Computed values

PBE+U run on Ca2Ni5O8 in Immm finished: energy of formation = -1.4 eV/atom
HSE run on B2H6 in P21/c, monoclinic finished: calculated least direct gap = 6.95 eV
r²SCAN run on Ti4FeB7 in Pmm2 finished: volume = 9 Å³/atom
r²SCAN run on TaReSi in Ima2 finished: bulk modulus = 273 GPa
r²SCAN run on LiTaO2 in P63/mmc, hexagonal (remark: without LO-TO splitting) finished: top optical phonon = 694 cm-1
GGA-PBE run on MgZrAu2Sn2 in I-42d, tetragonal finished: density = 8.98 g/cm³, energy above competing phases = -10 meV/atom, cohesive energy = 3.85 eV/atom
r2SCAN+U run on LiNiAsO4 in Imma, orthorhombic, element: Li finished: energy above rivals once emptied of Li = 182 meV per atom
GGA-PBE run on Ti2CoCu3Al2 in Pn-3m, cubic finished: lead of parallel spins over the best other order = -28 meV per magnetic atom
r²SCAN run on K8Pb in I4/mmm, tetragonal finished: net moment = 0.2 μB/atom
r2SCAN+U run on Rb3VCl6 in R-3m finished: largest atomic moment = 1.76 μB, magnetisation = 0.00 T, lead of parallel spins over the best other order = 0.0 meV per magnetic atom
r²SCAN run on HfMn2B4 in Immm, orthorhombic finished: energy of formation = -0.6 eV/atom
GGA-PBE run on Gd5TiCo2 in I4/mcm, tetragonal finished: volume = 25 Å³/atom
r²SCAN run on Sc3NiAlSi4 in Cmmm finished: energy of formation = -0.7 eV/atom
r²SCAN run on NiCrSe2 in P-3m1 finished: energy of formation = -0.5 eV/atom
r2SCAN+rVV10 run on NaPd2AlO6 in C2, monoclinic finished: shear modulus = 44 GPa, Young's modulus = 109 GPa
r2SCANh run on LiBaTeF in P4/nmm, tetragonal finished: calculated band gap = 3.6 eV